{"compound": "organosilicate glass (SiCOH) with CH3/Si = 2/3 (Si27C18O45H54 model)", "system": "reaction Si-CH3 + CH3OH → Si-OCH3 + CH4 of one molecule with one Si-CH3 bond, one representative site, d(Si–C) = 1.85 Å, attacked Si bound to 3 O + 1 C, leaving C to 3 H + 1 Si, ∠Si–C–X = 111°, 111°, 111°", "method": "rev-vdW-DF2 on r²SCAN+rVV10 geometries", "remark": "not checked against measurements; the glass is a bond-switching model", "energy of the molecular precursor state relative to the gas-phase molecule plus the empty glass [eV]": -0.34}
{"compound": "amorphous SiCN:H dielectric whose H atomic fraction is 39% (represented by Si36N22C28H54)", "system": "reaction Si-CH3 + H2 → Si-H + CH4 of one molecule with one Si-CH3 bond, for cleavage of one typical Si–C bond of length 1.88 Å, Si center bound to 4 C, departing C bound to 3 H and 1 Si, angles at C of 107°, 113° and 115° to the bond", "method": "rev-vdW-DF2 on r²SCAN+rVV10 geometries", "remark": "not checked against measurements; the glass is a bond-switching model", "energy of the molecular precursor state relative to the gas-phase molecule plus the empty glass [eV]": -0.15}